Simulation summary

| Crystal | Space group | System | experiment | Functional | Remark | Result |
|---|---|---|---|---|---|---|
| α-ditantalum carbide | - | - | density 15.1 g/cm³ (298 K), a = 3.103, c = 4.938 Å (β, hexagonal) | PBE | - | calculated density 14.84 g/cm³; average nearest-neighbour interatomic distance 2.195 Å; unit-cell edge length a 3.121 Å; lattice parameter c 4.960 Å; average distance from the Ta site to its 3 nearest neighbors 2.195 Å |
| Cl6Cs2PbV | Fm-3m | - | - | revPBE | without LO-TO splitting | highest-frequency Γ mode without LO–TO splitting 264 cm⁻¹ |
| hexagonal BaSe3V | - | -1.5% biaxial strain in the (0001) plane | - | PBE | - | density of states within about 0.2 eV of the Fermi energy 0.667 states/eV per atom; degree of spin polarisation around E_F 66.29 %; maximum atom-resolved spin moment 1.217 μ_B; ΔE vs. the undeformed cell 3.026 meV/atom; mean in-plane stress σ_∥ (positive = tensile) -1.244 GPa |
| Li2TaNbO6 | R-3 | +3.38% shear strain between [11-20] and [1-100] | - | PBE | - | ΔE vs. the undeformed cell 4.147 meV/atom; tangential stress 3.613 GPa |
| Li3Si | Pm-3m | - | - | PBE | - | density of states within about 0.2 eV of the Fermi energy 0.483 states/eV per atom; average v_F 6.931 10⁵ m/s |
| CoFe4Ni2Pt | P4/mmm | - | - | EAM (force field) | - | Voigt–Reuss–Hill shear modulus 44.98 GPa; Young's modulus (Voigt–Reuss–Hill average) 123.1 GPa; elastic stiffness c11 173.8 GPa; elastic stiffness c12 149.2 GPa; elastic stiffness c13 146.5 GPa; elastic stiffness c33 173.9 GPa |
| MoS2Se2W | P3m1 | +1.5% biaxial strain in the (0001) plane, other dimensions held | - | vdW-DF-C09 | doubtful | effective mass of electrons 0.74 m_0 |
| PdSSe | P2_1/c | +0.75% shear strain between [010] and [100] | - | PBEsol | - | ΔE vs. the undeformed cell 0.016 meV/atom; tangential stress 0.038 GPa |